Computed values

| Crystal | Case | Method | Remark | Result |
|---|---|---|---|---|
| CH₄* on Si-terminated HfSi(210) (cell axes b < c < a) | - | rev-vdW-DF2 | this method missed its lab check | adsorption energy E_ads (negative = bound) -0.30 eV |
| Si(001)-(2×1):H surface, apart from the reacting sites | reaction AsH3(g) → AsH2* + H* (dissociative adsorption) at the two atoms of one dimer (bare Ge and bare Ge), 2.36 nm² supercell | HSE06-D3(BJ)//r²SCAN+rVV10 | r2SCAN+rVV10 missed its lab check on barriers | ΔE‡ (from the adsorbed state) 0.69 eV; transition state energy with respect to the isolated reactants -0.25 eV; Ea,rev 1.89 eV |